Compound & Space group & Case & Method & Remark & Surface energy per unit area [J/m²] \\
\hline
ZrSiS & P4/nmm & (001) surface & r²SCAN & - & 0.36 \\
CaAg2S2 & P-3m1, trigonal & (0001)-oriented surface & r²SCAN & - & 0.47 \\
yttrium disulfide & C2/m, monoclinic & (201)-oriented surface & r²SCAN & - & 0.51 \\
perovskite ScRhO3 & - & (010)-oriented surface & r²SCAN & may be polar & 1.95 \\
Mg4ZnSe5 & R3m, rhombohedral & (11-20)-oriented surface & r2SCAN+rVV10 & - & 0.60 \\
HgAlI4 & P-1, triclinic & (001)-oriented surface & r2SCAN+rVV10 & - & 0.10 \\
Sc2In3 & P4/m, tetragonal & (100)-oriented surface & r²SCAN & - & 1.04 \\
A15 Nb3Os & - & (110)-oriented surface & r²SCAN & - & 2.91 \\